At the r²SCAN level, tetragonal CaPdGa2Al4 [P4/mmm, tetragonal] shows a volume-specific absorption cross-section σ_abs/V of a small sphere in H₂O (400–700 nm) of 12 μm²/μm³ and a volume-specific absorption cross-section σ_abs/V of a small sphere in H₂O (700–1350 nm) of 7.2 μm²/μm³.
At the r²SCAN level, monoclinic ZrTa5C6 [C2/m, monoclinic] shows a formation energy of -0.76 eV/atom.
At the r2SCAN+rVV10 shifted to the HSE06 gap level, tetragonal Cs2RbSn2Br7 [I4/mmm, tetragonal] shows a computed onset–gap separation (E_onset − E_gap) of 0.00 eV, an absorption threshold for vertical transitions at α = 10 μm⁻¹ of 2.05 eV, a direct optical absorption coefficient α at λ = 589 nm of 11 per μm and an ideal solar cell efficiency η (thickness L = 0.5 μm, direct absorption) of 33.4 %.
According to r2SCAN+rVV10, cubic Cs2CuAmCl6 [Fm-3m, cubic] has an interband contribution to ε2 at 3 eV of 0.07 and an interband contribution to ε2 at 5 eV of 0.70.
At the HSE06 level, orthorhombic BaSrCdAsP [Cmc21, orthorhombic] shows a computed smallest valence-to-conduction band separation at the same k-point of 1.45 eV and a computed Eg (with SOC) of 1.42 eV.
According to r²SCAN, monoclinic IrPdGe2 [P21/m, monoclinic] has a volume-specific absorption cross-section σ_abs/V of a small sphere in H₂O (400–700 nm) of 12 μm²/μm³ and a volume-specific absorption cross-section σ_abs/V of a small sphere in H₂O (700–1350 nm) of 5.1 μm²/μm³.
At the r²SCAN level, Ti6CN [P-31c] shows a C11 of 234 GPa, a C12 of 143 GPa, a C13 of 93.0 GPa, a C33 of 302 GPa, a C44 of 59.2 GPa and a C15 of -31.3 GPa.
According to r²SCAN, tetragonal Sm2Pd2Pb [P4/mbm, tetragonal] (remark: metallic, and in good metals electrons carry most of the heat) has a carrier thermal conductivity at 300 K according to the Wiedemann–Franz law of 22 W m⁻¹ K⁻¹, a ratio of bulk modulus to shear modulus of 2.85, a speed of longitudinal sound waves of 3.52 km/s, a shear sound velocity of 1.72 km/s, a mean sound speed of 1.93 km/s, a Debye temperature of 202 K and a minimal lattice thermal conductivity (k_min) of 0.47 W m⁻¹ K⁻¹.
According to r²SCAN, rhombohedral Ta2Cr3Ga [R-3m, rhombohedral] has a bulk modulus B of 235 GPa.
According to r²SCAN, tetragonal La2PtIn8 [P4/mmm, tetragonal] has a density of states at the Fermi level with spin-orbit coupling of 0.37 per eV per atom.
According to r2SCAN+rVV10, monoclinic NiSbSe4 [P2/m, monoclinic] has a modulus of the Ni atomic spin moment with SO coupling of 0.59 μ_B.
At the r²SCAN level, Ta6Co16Ge7 [Fm-3m] shows a number of electrons in occupied 4p states per Ge atom of 3.2 and an EF-referenced center of mass of the occupied Ge 4p partial DOS of -4.81 eV.
According to r²SCAN, tetragonal NbFe3Ni12 [P4/mmm, tetragonal] has a largest on-site spin moment (sphere-integrated) of 3.26 μ_B.
According to r2SCAN+U, tetragonal Fe2GeO4 [I41/a, tetragonal] has an effective mass of electrons of 0.38 m0.
At the r²SCAN level, Y2ZnGa3 [P3m1] shows an average QTAIM atomic volume of Y of 16.4 Å3, an average QTAIM atomic volume of Zn of 19.6 Å3 and an average QTAIM atomic volume of Ga of 22.8 Å3.
According to r²SCAN, monoclinic Ti6NSe2 [C2/m, monoclinic] has a mean atomic volume of 14.6 Å^3/atom.
At the r²SCAN level, hexagonal YAgIn [P-6m2, hexagonal] shows a plasma frequency of 4.78 eV, a √⟨v_F²⟩ of 5.67 ×10⁵ m/s, a ρ0λ product of 13.5 ×10⁻¹⁶ Ω m², a lowest plasma frequency ωp of 3.98 eV, a highest plasma frequency ωp in any direction of 6.07 eV and a ρ0λ along the best axis of 8.12 ×10⁻¹⁶ Ω m².
At the r²SCAN level, tetragonal Pd5GaBi [P4/mmm, tetragonal] shows a reflectance at 450 nm of 60 %, a reflectance at 550 nm of 66 %, a reflectance at 633 nm of 68 % and a reflectance at 650 nm of 69 %.
According to r²SCAN, hexagonal CaMg2Cu9 [P63/mmc, hexagonal] has a hyperbolic bandwidth of 0.00 eV and a ⟨ε2^inter⟩ (800–2500 nm) of 49.
At the r2SCAN+rVV10 level, monoclinic La6GeSb2Se3 [C2/m, monoclinic] shows an EF-referenced center of mass of the occupied Ge 4p partial DOS of -1.32 eV, a number of electrons in occupied 5s states per Sb atom of 1.5, an EF-referenced center of mass of the occupied Sb 5s partial DOS of -9.14 eV, a number of electrons in occupied 5p states per Sb atom of 3.7, an EF-referenced center of mass of the occupied Sb 5p partial DOS of -2.29 eV and a number of electrons in occupied 4p states per Se atom of 4.5.
At the r²SCAN level, trigonal ScRu3Ga2 [P-3m1, trigonal] shows a bulk modulus B of 198 GPa.
According to r²SCAN, tetragonal CaOs2P2 [I4/mmm, tetragonal] has a ⟨ε2^inter⟩ (800–2500 nm) of 15.
According to r²SCAN, rhombohedral La3Ni7Pd2 [R-3m, rhombohedral] has an electric field gradient Vzz at Pd of -9.20 ×10²¹ V/m², a (Vxx − Vyy)/Vzz at the Pd site of 0.00, a modulus of the palladium nuclear quadrupole coupling e²Qq/h of 147 MHz and a highest Pd NQR frequency of 44.1 MHz.
According to r²SCAN, rhombohedral RbLaO2 [R-3m, rhombohedral] has a number of electrons in occupied 4p states per Rb atom of 5.9, a rubidium 4p band centre (filled states only, valence band top at zero) of -10.05 eV, a number of electrons in occupied 5d states per La atom of 1.2, a lanthanum 5d band centre (filled states only, valence band top at zero) of -1.33 eV, a number of electrons in occupied 4f states per La atom of 0.2 and a lanthanum 4f band centre (filled states only, valence band top at zero) of -0.51 eV.